MACE-MPA-0 (machine-learned potential) predicts that Ta$_6$MnCoC$_8$ (space group #12) (remark: without LO-TO splitting) has a highest optical phonon frequency at Γ of 881 1/cm.
r²SCAN+rVV10 gives L12 NbRu$_3$ (7.5 GPa) a cell volume per atom of 14.1 Å³ per atom.
SevenNet-0 (machine-learned potential) predicts that TiN has a bulk modulus B$_0$ of 296 GPa. As measured, it has a bulk modulus of 318 GPa (rock-salt).
r²SCAN+D3(BJ)-ATM gives Ba$_2$BiTaO$_6$ (space group #148) a ΔE$_f$ of -2.81 eV atom⁻¹.
DFT (r2SCAN) gives CsCl-type ZrRu (under biaxial strain of -2.4% in the (001) plane) a calculated E$_{gap}$ of 0.00 eV.
r²SCAN+D4 gives tetragonal BiOBr (space group P4/nmm) an electron effective mass of 0.36 m_e.
WC predicts that Fe3ZnC (space group Pm-3m) has a near-Fermi-level density of states (DOS, window half-width ≈ 0.2 eV) of 0.698 states/eV per atom, a spin polarisation in the vicinity of the Fermi level of -69.53 % and a largest on-site spin moment of 1.421 μB.
vdW-DF-C09 gives hexagonal ReS8V2W (space group P-6m2, No. 187) a calculated E$_{gap}$ of 0.00 eV.
PBEsol+D3(BJ) gives Si$_2$GeO$_6$ (space group #21) (5 GPa) a cell volume per atom of 13.7 Å³ per atom.
DFT-PBE gives TaNb$_2$P$_3$ (space group #38) (remark: doubtful: it includes the strain energy of another functional's geometry) a ΔE$_f$ of -1.00 eV atom⁻¹.
DFT-PBEsol gives GaAl$_2$B$_3$P$_6$ (space group #156) (remark: doubtful: the gap is so narrow that the bands may be inverted) an electron effective mass of 0.40 m_e.
DFT-PBEsol gives AgYO$_2$ (space group #194) a lowest Γ-point phonon frequency excluding acoustic modes (imaginary reported as negative) of 30.25 1/cm, a mean high-frequency relative permittivity of 5.112, an orientationally averaged refractive index in the long-wavelength limit of 2.261 and an optical birefringence (extraordinary minus ordinary) of -0.085.
DFT-PBE predicts that LuBiAl2O6 (space group P4/mmm) (at 5 GPa) has an a-axis lattice constant of 5.246 Å, a unit-cell parameter c of 3.699 Å, a crystallographic density D$_x$ of 8.709 g/cm3, an average nearest-neighbour interatomic distance of 2.002 Å, a shortest O–neighbor distance in the first coordination shell of 1.849 Å and a maximum first-shell bond length around oxygen of 1.856 Å.
HSE06@PBE predicts that TlNa$_2$AgO$_2$ (space group #107) has a calculated smallest direct gap of 2.209 eV.
DFT-PBEsol predicts that BaCa2F6 (space group P-3m1) (+1.6% biaxial strain in the (0001) plane) has a relative change in the (0001) interplanar spacing of -1.412 %.
MACE-MPA-0+D3(BJ) (machine-learned potential) gives BaSrTi$_2$O$_6$ (space group #123) a cell volume per atom of 12.4 Å³ per atom.